We ran GGA-PBEsol on ordered NiGe0.5Si0.5 in P21, monoclinic and found that its min. Si–1NN distance is 2.335 Å and its longest Si bond length in the first coordination shell is 2.886 Å.
When ordered NaAl0.5In0.5Si2O6 in C2, monoclinic is calculated with GGA-PBE, the min. Si–1NN distance is 1.600 Å and the longest Si bond length in the first coordination shell is 1.673 Å.
We ran GGA-PBE on GeN4Si2 in Pm, monoclinic and found that its min. Si–1NN distance is 1.727 Å and its longest Si bond length in the first coordination shell is 1.784 Å.
We ran r2SCAN meta-GGA on CSi11 in Pm, monoclinic and found that its min. Si–1NN distance is 1.941 Å and its longest Si bond length in the first coordination shell is 2.448 Å.
When ordered CoGe0.5Si0.5 in P21, monoclinic is calculated with GGA-PBEsol, the min. Si–1NN distance is 2.298 Å and the longest Si bond length in the first coordination shell is 2.798 Å.
We ran GGA-PBEsol on ordered W0.5Mo0.5Si2 in P2, monoclinic and found that its min. Si–1NN distance is 2.548 Å and its longest Si bond length in the first coordination shell is 2.676 Å.
When elemental silicon (Si) in C2/m, monoclinic is calculated with GGA-PBEsol, the min. Si–1NN distance is 2.316 Å and the longest Si bond length in the first coordination shell is 2.407 Å.
When CGeRb4S2Si2 in Cm, monoclinic is calculated with GGA-PBE, the min. Si–1NN distance is 1.816 Å and the longest Si bond length in the first coordination shell is 1.816 Å.